HSE06 on r²SCAN geometries run on amorphous InGaZnO4 (cooled at 3 K/ps), Ga atom (bonded to 5 O at 1.88 to 2.08 Å), defect-free, quenched sample 1 (remark: such values missed their lab check; a learned potential made the glass) finished: ⁷¹Ga C_Q = -9.2 MHz
HSE06 on r²SCAN geometries run on a-Ga2O3, Ga atom (bonded to 5 O at 1.88 to 1.99 Å), defect-free, quenched sample 4 (remark: such values missed their lab check; a learned potential made the glass) finished: ⁷¹Ga C_Q = 15.3 MHz
LAK on r²SCAN geometries run on amorphous mixed oxide of indium, gallium and zinc in the atomic proportions 1:3:2, Ga atom (bonded to 5 O at 1.83 to 2.00 Å), defect-free, quenched sample 3 (remark: such values missed their lab check; a learned potential made the glass) finished: ⁷¹Ga C_Q = -11.5 MHz